Calculations on a free-standing (111) slab, 1.84 nm thick, of cubic CoSi2 in Fm-3m, no. 225 (18 atomic layers, Si termination top and bottom, bulk-truncated d12(Si–Co) = 0.77 Å, ordered H adatoms (8.2 nm⁻²) on the top face only) with RPBE on rescaled r2SCAN geometries (remark: this method missed its lab check on elements' work functions) yield a work function (mean of the top and bottom faces) of 4.60 eV.
Calculations on a freestanding nanowire (growth direction [100], diameter 1.32 nm) of cubic Nb in Im-3m, no. 229 (25 atoms/cell) with PBEsol on rescaled r2SCAN geometries (remark: this method missed its lab check on elements' work functions) yield a work function of 4.04 eV.
Calculations on a freestanding nanowire (growth direction [001], diameter 0.57 nm) of orthorhombic NiSi in Pnma, no. 62 (Ni6Si6 per period, 12 atoms in total) with PBEsol on rescaled r2SCAN geometries (remark: this method missed its lab check on elements' work functions; partly reconstructed from the ideal cut) yield a work function of 4.46 eV.
With r2SCAN+rVV10, we obtain for a full inhibitor layer of butanethiol (bound by BuSH → C4H9S* + ½ H2) on clean Mo(110) (grafting density 5.9 molecules/nm², 1.54 nm² simulation cell) a work function of 2.61 eV.